Within harmonic free energies on RPBE//rev-vdW-DF2, H adatom layer on the (100) face of iridium (1.19 nm² of surface per periodic cell) (remark: rough, and ignores reactions) is found to have an equilibrium surface density of the adlayer, 200 °C, 10 Pa H2 of 13.4 per nm², an equilibrium surface density of the adlayer, 300 °C, 10 Pa H2 of 0.0 per nm² and an equilibrium surface density of the adlayer, 400 °C, 10 Pa H2 of 0.0 per nm².

Within DFT-PBEsol, polar o-HfO2 co-doped on the cation sublattice with Al (3.12%) and P (3.12%) (0 GPa, one Hf30AlPO64 quasirandom supercell, spatially uniform +P to −P switching, cross-plane oxygen motion through Pbcm) (remark: the same calculation in r2SCAN+rVV10 missed its lab check; a more distorted form of the stress-free polar phase is lower; real films switch at far lower fields) is found to have an Ec,int from the path's maximum slope, forward direction of 32.0 MV/cm and a homogeneous-switching coercive field from the path's steepest slope, backward of 33.6 MV/cm.

hexagonal wurtzite-phase CdS, space group P6₃mc (No. 186), with Cl on 6.25% of the S sites (1.2×10^21 cm^-3) (ordered doping with neutral centers, lattice parameters constrained to undoped r2SCAN+rVV10 values, excluding spin-orbit coupling) was studied in LAK on r2SCAN geometries (remark: not checked against measurements), where its EF − EC (rigid-band approximation, undoped host at the same electron concentration) equals 1.285 eV and its rigid-band density of states at the Fermi level of the undoped host at the same electron concentration equals 2.3e+21 per eV per cm³.

An O atom (bonded to 1 Ga and 3 Zn; 3.47 Å from the defect) at an O vacancy (charge +2; the missing O was bonded to 1 Ga and 3 Zn; nearest metals Zn at 2.1 Å, Ga at 2.3 Å, Zn at 2.5 Å, Zn at 2.7 Å and Zn at 2.9 Å) in non-crystalline Ga-Zn oxide of metal composition Ga:Zn = 1:2 was studied in LAK on r2SCAN geometries (remark: such values missed their lab check; a learned potential made the glass; includes a lasting rearrangement of the glass), where its ¹⁷O quadrupolar coupling constant C_Q equals 2.96 MHz.

Al(CH3)3 adsorbed on Al/Ru-terminated RuAl(110) was studied in RPBE//rev-vdW-DF2 (remark: the same calculation in rev-vdW-DF2 missed its lab check on binding energies), where its free energy of adsorption with harmonic vibrational contributions at 200 °C and 10 Pa equals 0.69 eV, its free energy of adsorption with harmonic vibrational contributions at 300 °C and 10 Pa equals 0.97 eV and its free energy of adsorption with harmonic vibrational contributions at 400 °C and 10 Pa equals 1.25 eV.

Within DFT (r2SCAN), an O atom (bonded to 1 In and 2 Ga; to 1 In and 3 Ga without the defect; 3.11 Å from the defect) at an O vacancy (charge 0; the missing O was bonded to 1 In, 1 Ga and 1 Zn; nearest metals In at 1.8 Å, Ga at 2.0 Å, Zn at 2.2 Å, In at 3.3 Å and In at 3.5 Å) in amorphous In-Ga-Zn oxide (In:Ga:Zn = 2:3:1) (remark: not checked against measurements; a learned potential made the glass; includes a lasting rearrangement of the glass; with the core hole its sign may differ) is found to have an O 1s binding energy shift without final-state effects, relative to the O average in the defect-free film of 0.15 eV and an initial-state O 1s core-level shift (CLS) from the same atom's binding energy in the pristine structure of -0.33 eV.

An O atom (bonded to 1 In and 3 Ga; 3.86 Å from the defect) at an O vacancy holding two H (charge +2; as one H on metal and a hydroxyl; the missing O was bonded to 3 Ga; nearest metals Ga at 1.8 Å, Ga at 2.1 Å, Ga at 2.1 Å, Ga at 3.1 Å and Ga at 3.6 Å) in amorphous In-Ga oxide (In:Ga = 1:5) was studied in HSE06 on r2SCAN geometries (remark: such values missed their lab check; a learned potential made the glass), where its ¹⁷O quadrupolar coupling constant C_Q equals 1.74 MHz.

a wurtzite Al0.67Sc0.33N(0001) film sandwiched between two W(110) electrodes under short-circuit boundary conditions (8 cation planes thick, ordered alloy with zigzag chains of the rarer cation, bcc W strained to fit the film, abrupt single-domain model, with 1/3 N removed for each outermost cation at its top interface, polarized toward the top interface) was studied in LDA on r2SCAN+rVV10 geometries (remark: not checked against measurements; includes any change in the interface's reconstruction), where its energy change from the stoichiometric interface (relative to N2 at 0 K, uncorrected) equals 3.14 eV per N removed.

Within DFT-PBEsol, a single Bi adatom on bare ZrN(100) (unreacted with the surface) (remark: the same calculation in r2SCAN+rVV10 missed its lab check) is found to have an energy required to remove the adatom from the surface to vacuum as a free atom of 3.09 eV.

the L10 TiAl(101) / 7 atomic planes of N-terminated rock-salt TiN(111) / L10 TiAl(101) junction (aligned leads, parallel close-packed directions, layers given bottom to top with 2, 4 and 2 surface cells, strained no more than 4%) was studied in DFT (r2SCAN) (remark: an idealized interface), where its interlayer spacing at the bottom TiAl/TiN interface equals 1.19 Å, its d_min(Al-N) between the bottom TiAl and the TiN equals 2.00 Å, its d_min(Al-Ti) between the bottom TiAl and the TiN equals 2.96 Å, its d_min(Ti-N) between the bottom TiAl and the TiN equals 2.05 Å and its shortest Ti-Ti distance (between the lower TiAl and the TiN) equals 2.95 Å.

Within PBE0-D3(BJ)//ωB97X-D3(BJ), the gas-phase ligand exchange Ru(CH3)Cp(CO)2 + GeH4 → RuHCp(CO)2 + GeH3CH3 (remark: not checked against measurements; part of the path wasn't followed, so the barrier may be higher; a far lower saddle may exist) is found to have a 298 K enthalpy of the transition structure for elementary step 1 of 2 on the singlet PES relative to infinitely separated reactants of 177.0 kJ mol⁻¹.

Within optB88-vdW//rev-vdW-DF2, SiH4 on Ni/Si-terminated NiSi(111) + 1.9 dmap/nm² precoverage (1.54 nm² cell, dmap: 1-dimethylamino-2-propoxide) (remark: the same calculation in rev-vdW-DF2 missed its lab check on clean surfaces; an adsorbed state may be short-lived; the layer has a lower arrangement that the search missed; the clean surface's cell may differ in width; it binds differently on the clean surface) is found to have a weakening of adsorption relative to the clean surface (positive if weaker) of -0.10 eV.

Within transition-state theory on r2SCAN+rVV10, the reaction P=O + H2 → P(H)-OH of one molecule with one P=O bond in borophosphosilicate glass with three B and two P to 14 Si (modelled as Si28B6P4O75) (at one 1.45 Å bond picked as typical, with the attacked P bonded to O at 1.45, O at 1.57, O at 1.57 and O at 1.58 Å, and the double bond's O to 1 P) (remark: not checked against measurements; the glass is a bond-switching model; may be several orders of magnitude too high; no tunnelling or back reaction) is found to have a log10 of the rate constant in s⁻¹ from the pre-reaction complex at 25 °C of -27.0 and a log10 per-bond rate (s⁻¹, equilibrated with 1 bar of gas, 25 °C) of -30.6.

Within ωB97M-V/SMD//B3LYP-D4, the aqueous cleavage of the Ge-O bond of Ge(GeH3)3-OGeH3 (a cluster model of germanium's native oxide) by HF with H3O⁺ (associative route in 1 M pre-associated etchant with 3 extra explicit solvent waters) (remark: this method missed its lab check; no saddle was found, so a constrained structure stands in for it) is found to have an electronic energy of TS2 (Ge-O bond cleavage) relative to the separated reactants of -65.2 kJ mol⁻¹.

Within DFT (r2SCAN), Cl_O in a-Ga2O3 (charge +1, as a chloride ion, with Cl bonded to Ga at 2.35 Å, Ga at 2.47 Å) (remark: a learned potential made the glass) is found to have a largest harmonic vibrational wavenumber with only the defect atoms free to move of 264 1/cm and a Bader charge on that Cl atom of -0.66 e.

Within ωB97M-V//ωB97X-D3(BJ), the gas-phase dissociative electron attachment e⁻ + ScCl2(NEt2) → ScCl2 + NEt2⁻ (remark: not checked against measurements; unsure, as CCSD(T) disagrees) is found to have a 0 K thermochemical limit for the reaction of 3.15 eV.

Within r2SCAN on HSE06 geometries, an Os-for-Si substitution (OsSi) in 4H-carborundum (4H polytype, charge -1, spin 1/2, on the hexagonal site of Si, about Cs symmetry, nucleus: C with 4 Si at 1.88 to 1.90 Å, 4.77 Å from the atom with the most spin) (remark: in a test radical the isotropic part was over 25% off the all-electron value) is found to have an isotropic HFCC for ¹³C of 17.7 MHz and a dipolar ¹³C hyperfine coupling constant T (A∥ = a_iso + 2T) of 0.84 MHz.

Within HISS, a Pd-for-Ti substitution (PdTi) in antiferrodistortive strontium titanium trioxide (net spin moment: 0 μB for charge 0, 1 μB for charge -1) (remark: depends on the cell's size; may include a distortion of the host itself; such barriers missed their lab check, and real ones can be far lower) is found to have a non-radiative electron-capture barrier by Marcus theory, starting from charge state 0 of 0.00 eV, a classical hole capture barrier at charge -1 from the configuration coordinate diagram of 0.33 eV and a Marcus barrier height for hole trapping at the defect with charge -1 of 0.25 eV.

A Mo atom (bonded to 4 N, and to O and Ru of the surface) of intact adsorbed Mo(NtBu)2(NMe2)2 on O(2×2)/Ru(0001) surface with hcp-site O at 1/4 ML coverage (surface coverage 0.57 nm⁻²) was studied in r2SCAN ΔSCF on r2SCAN+rVV10 geometries (remark: its lab check passed, but had no case like this; its calibration, in a metal, may not carry over; less sure for a transition metal in a compound), where its BE(Mo 3d5/2) relative to the Fermi edge with single-line experimental calibration equals 229.37 eV.

The Be-Y pair (BeAl–YAl) in wurtzite aluminium nitride (charge 0, spin 1/2, about C1 symmetry, nucleus: Al with 4 N at 1.84 to 1.94 Å, 1.94 Å from the atom with the most spin) was studied in hybrid DFT (HSE06) (remark: the isotropic part lacks core polarization), where its aluminum-27 A-tensor principal value closest to zero equals -17.8 MHz, its intermediate-magnitude principal value of the ²⁷Al hyperfine tensor equals -19.7 MHz and its aluminum-27 A-tensor principal value with the largest magnitude equals -20.3 MHz.

Within optB86b-vdW on r2SCAN geometries, Hf on Ta's site in TaN in P-6m2 (rich limits set by the pure elements or spontaneous vacancies, ignoring other compounds) (remark: not checked against measurements) is found to have a defect formation energy of dissolved Hf, Ta-rich chemical potentials, bulk Hf reference of -0.36 eV and a defect formation energy of dissolved Hf, N-rich chemical potentials, bulk Hf reference of -3.03 eV.

The reaction O-Al(NMe2)2* + H2O → O-Al(NMe2)(OH)* + HNMe2 (co-reactant's ligand exchange; following O-H* + Al(NMe2)3 → O-Al(NMe2)2* + HNMe2; the grafted Al is bonded to one O and one OH of the surface) on α-Al2O3(0001) bearing 15.3 bridging OH per nm² (hydroxylated) (calculated in a cell of 1.37 square nanometers) was studied in HSE06-D3(BJ)//r2SCAN+rVV10, where its calculated HOMO–LUMO gap of the thin slab before reaction (including surface states) equals 4.31 eV, its pre-reaction HOMO level of the slab relative to E_vac equals -5.13 eV, its slab LUMO energy relative to vacuum before the reaction step equals -0.82 eV, its calculated E_gap (thin slab, incl. surface states, after reaction, any gas product removed) equals 4.54 eV, its slab HOMO energy vs. vacuum after reaction (any gas-phase product removed) equals -5.39 eV and its E_LUMO of the reacted slab vs. vacuum (any gas-phase product removed) equals -0.84 eV.

Within DFT (r2SCAN), Ti substituting for Hf at the (011) twin boundary in monoclinic HfO2 (defect charge 0, 1 atom per 1.13 nm² of GB plane) (remark: not checked against measurements) is found to have an E_seg,min (from a substitutional site in bulk HfO2, negative if bound) of -0.42 eV.

The ligand transfer F* + Ga(NMe2)3 → NMe2* + GaF(NMe2)2, which hands NMe2 to a top La atom (originally bonded to 9 F) on LaF3(0001) surface (simulation cell with a 1.33 nm² cross-section parallel to the surface) was studied in rev-vdW-DF2//r2SCAN+rVV10 (remark: not checked against measurements), where its initial-state adsorption energy E_ads (negative values indicate binding) equals -1.45 eV, its energy of the separated products relative to the separated reactants equals 1.16 eV, its energy of reaction from the isolated reactants to the adsorbed products, without desorption equals -0.05 eV and its ΔE_des of the gaseous product equals 1.21 eV.